DFT results

monoclinic K₂TlPuF₆ in P2₁/c, No. 14 / r²SCAN+U / number of electrons in occupied 3p states per K atom 6.0 / K 3p-band center vs. VBM (occupied states) -13.81 eV / number of electrons in occupied 6s states per Tl atom 1.8 / Tl 6s-band center vs. VBM (occupied states) -4.83 eV / number of electrons in occupied 6p states per Tl atom 0.4 / Tl 6p-band center vs. VBM (occupied states) -5.49 eV
cubic AgZn₄In in F4̄3m, No. 216 / r2SCAN / number of electrons in occupied 5p states per In atom 3.2 / occupied In 5p band centre relative to EF -3.96 eV
tetragonal CaYMg₂Au₄ in P4/mmm, No. 123 / r2SCAN / number of electrons in occupied 4d states per Y atom 2.5 / occupied Y 4d band centre relative to EF -2.81 eV / number of electrons in occupied 5d states per Au atom 9.8 / occupied Au 5d band centre relative to EF -4.81 eV
rhombohedral Ag₄Bi₃InS₈ in R3̄m, No. 166 / r2SCAN / number of electrons in occupied 4d states per Ag atom 9.9 / occupied Ag 4d band centre relative to EF -3.44 eV / number of electrons in occupied 6s states per Bi atom 2.0 / occupied Bi 6s band centre relative to EF -10.47 eV / number of electrons in occupied 6p states per Bi atom 2.2 / number of electrons in occupied 5s states per In atom 1.0
monoclinic Co₂Ir in C2/m, No. 12 / r2SCAN / number of electrons in occupied 3d states per Co atom 7.6 / occupied Co 3d band centre relative to EF -2.99 eV / number of electrons in occupied 5d states per Ir atom 8.1 / occupied Ir 5d band centre relative to EF -3.48 eV
tetragonal La₅Ir₄Sn₁₀ in P4/mbm, No. 127 / r2SCAN / number of electrons in occupied 5s states per Sn atom 1.4 / occupied Sn 5s band centre relative to EF -7.51 eV / number of electrons in occupied 5p states per Sn atom 2.6 / occupied Sn 5p band centre relative to EF -2.77 eV
monoclinic Ac(SeO₄)Cl in C2/m, No. 12 / r2SCAN / number of electrons in occupied 3p states per Cl atom 5.4 / Cl 3p-band center vs. VBM (occupied states) -0.74 eV / number of electrons in occupied 2p states per O atom 4.7 / O 2p-band center vs. VBM (occupied states) -2.89 eV
monoclinic Cu₅Ge₂S₇ in Cc, No. 9 / r2SCAN / number of electrons in occupied 3d states per Cu atom 9.7 / occupied Cu 3d band centre relative to EF -2.08 eV / number of electrons in occupied 4s states per Ge atom 1.3 / occupied Ge 4s band centre relative to EF -10.62 eV / number of electrons in occupied 4p states per Ge atom 2.2 / number of electrons in occupied 3p states per S atom 4.7
MnCr2HfS6 in R3 / r2SCAN / number of electrons in occupied 3d states per Mn atom 5.3 / Mn 3d-band center vs. VBM (occupied states) -2.74 eV / number of electrons in occupied 3d states per Cr atom 4.7 / Cr 3d-band center vs. VBM (occupied states) -2.66 eV / number of electrons in occupied 5d states per Hf atom 2.6 / number of electrons in occupied 3p states per S atom 4.7
rhombohedral ordered ThSb₀.₈As₀.₂ in R3̄m, No. 166 / r²SCAN+rVV10 / number of electrons in occupied 6d states per Th atom 2.8 / number of electrons in occupied 5f states per Th atom 0.5 / occupied Th 5f band centre relative to EF -1.71 eV / number of electrons in occupied 5s states per Sb atom 1.4 / occupied Sb 5s band centre relative to EF -9.68 eV / number of electrons in occupied 5p states per Sb atom 3.6
monoclinic Rb₃K₄AgF₈ in C2/m, No. 12 / r2SCAN / number of electrons in occupied 4p states per Rb atom 6.0 / Rb 4p-band center vs. VBM (occupied states) -8.66 eV / number of electrons in occupied 3p states per K atom 6.0 / K 3p-band center vs. VBM (occupied states) -11.25 eV / number of electrons in occupied 4d states per Ag atom 10 / Ag 4d-band center vs. VBM (occupied states) -0.89 eV
monoclinic Ba₄PtIn in P2₁/m, No. 11 / r2SCAN / number of electrons in occupied 5p states per Ba atom 6.0 / occupied Ba 5p band centre relative to EF -14.38 eV / number of electrons in occupied 5d states per Pt atom 9.5 / occupied Pt 5d band centre relative to EF -2.93 eV / number of electrons in occupied 5s states per In atom 1.7 / occupied In 5s band centre relative to EF -4.90 eV
monoclinic Pd₅AuH₄ in C2/m, No. 12 / r2SCAN / number of electrons in occupied 4d states per Pd atom 9.3 / occupied Pd 4d band centre relative to EF -2.55 eV / number of electrons in occupied 5d states per Au atom 9.8 / occupied Au 5d band centre relative to EF -3.74 eV / number of electrons in occupied 1s states per H atom 1.1 / occupied H 1s band centre relative to EF -7.29 eV
triclinic C₂₁H₁₄O₂Se in P1, No. 1 / r²SCAN+rVV10 / number of electrons in occupied 4p states per Se atom 3.8 / Se 4p-band center vs. VBM (occupied states) -2.50 eV
monoclinic AgBi₂TaO₆ in P2₁/c, No. 14 / r2SCAN / number of electrons in occupied 4d states per Ag atom 9.8 / Ag 4d-band center vs. VBM (occupied states) -2.29 eV / number of electrons in occupied 6s states per Bi atom 1.7 / Bi 6s-band center vs. VBM (occupied states) -8.43 eV / number of electrons in occupied 6p states per Bi atom 1.3 / Bi 6p-band center vs. VBM (occupied states) -4.18 eV
orthorhombic Ag₂PuO₄ in Cmmm, No. 65 / r²SCAN+U / number of electrons in occupied 2p states per O atom 4.5 / O 2p-band center vs. VBM (occupied states) -3.71 eV